## lanthanum palladium platinum silicide LaPdPtSi [P4/nmm, #129]
r²SCAN results
interband ε2 (0.5 eV): 50
interband ε2 (0.75 eV): 20
interband ε2 (1 eV): 14
interband ε2 (1.25 eV): 14
interband ε2 (1.5 eV): 13
interband ε2 (2 eV): 15

## Co2PdSn4 intermetallic [R-3m, #166]
r²SCAN results
nearest neighbours (Co–Sn): 2.56 Å
nearest neighbours (Co–Pd): 2.68 Å

## YSc3Ru2 intermetallic [P4/mmm, #123]
r²SCAN results
unscreened plasma energy of free electrons: 3.66 eV
least unscreened plasma energy over polarisations: 3.31 eV
lowest plasmon: 11.63 eV
sunlight absorbed by an opaque piece: 44 %
daylight through a 10 nm film: 31 %
width of hyperbolic range: 0.00 eV

## mercury indium bromide HgInBr [P4/nmm, #129]
r²SCAN+rVV10 results
interband ε2 (0.5 eV): 0.23
interband ε2 (0.75 eV): 2.9
interband ε2 (1 eV): 3.2
interband ε2 (1.25 eV): 3.5
interband ε2 (1.5 eV): 4.4
interband ε2 (2 eV): 7.0

## potassium chromium vanadium telluride K3Cr2VTe6 [C2/m, #12]
r²SCAN+rVV10 results
volume: 29 Å³ per atom

## C9H7ClF3NO4S [P-1]
r²SCAN results
r2SCAN gap without the coupling: 3.12 eV

## BaGa2Al2 intermetallic [I4/mmm, #139]
r²SCAN results
unscreened plasma energy of free electrons: 3.80 eV
least unscreened plasma energy over polarisations: 2.44 eV
lowest plasmon: 12.32 eV
sunlight absorbed by an opaque piece: 41 %
daylight through a 10 nm film: 13 %
width of hyperbolic range: 0.03 eV

## SrSn4(PO4)6 [R-3, #148]
r²SCAN shifted to the HSE06 gap results
onset of direct absorption at 1 per μm: 6.59 eV
calculated onset above band gap: 0.79 eV
onset of direct absorption at 10 per μm: 7.11 eV
direct absorption at 589 nm: 0.00 per μm
efficiency of an ideal solar cell 0.5 μm thick by direct absorption: 0.0 %

## GeSi2O6 [C2/c, #15]
r²SCAN results
mean Bader charge (Ge): 2.59 e
mean Bader charge (Si): 3.36 e
mean Bader charge (O): -1.55 e

## cobalt chromium chloride CoCrCl6 [C2, #5]
r²SCAN+U+rVV10 shifted to the HSE06 gap results
onset of direct absorption at 1 per μm: 3.41 eV
calculated onset above band gap: 0.18 eV
onset of direct absorption at 10 per μm: 3.62 eV
direct absorption at 589 nm: 0.00 per μm
efficiency of an ideal solar cell 0.5 μm thick by direct absorption: 1.6 %

## LiTl3O2 [C2/m]
r²SCAN+rVV10 results
hole mass (at 16° from a): 0.84 m_e
hole mass (at 16° from the normal to the ab plane): 1.7 m_e
hole mass (along b): 1.9 m_e

## calcium vanadium fluoride CaVF7 [P2_1/m, #11]
r²SCAN with spin–orbit coupling results
valence spin splitting: 0.00 meV
valence spin splitting coefficient α: 0.00 eV Å
conduction spin splitting: 0.00 meV
conduction spin splitting coefficient α: 0.00 eV Å